Calculated properties

When the reaction O-GaEt2* + H2O + H2O → O-GaEt(OH)* + C2H6 + H2O (co-reactant's ligand exchange; following O-H* + GaEt3 → O-GaEt2* + C2H6; the grafted Ga is bonded to one O and one OH of the surface) on OH-terminated α-cristobalite SiO2(101), 4.9 single SiOH/nm² (1.63 nm² simulation cell) is calculated with transition-state theory on ωB97M-V//r²SCAN+rVV10 with a CCSD(T) cluster correction (remark: r2SCAN+rVV10 missed its lab check on barriers), the log10(k/s⁻¹) from the adsorbed state at 100 °C is -3.6, the log10(k/s⁻¹) from the adsorbed state at 200 °C is -0.3, the log10(k/s⁻¹) from the adsorbed state at 300 °C is 1.9 and the log10(k/s⁻¹) from the adsorbed state at 400 °C is 3.4.